Computed values

We ran DFT-PBEsol on Na3In2CoO6(010) (No. 12) (slab thickness = 9.4 Å) and found that its ionization potential (IP) is 3.6 eV.

When a neutral S vacancy (next to 5 Bi and 1 Sb) in a sheet of Bi3SbS3Te3 (20-atom cell) is calculated with HSE06@PBE (remark: doubtful), the ionization potential (IP) is 4.9 eV.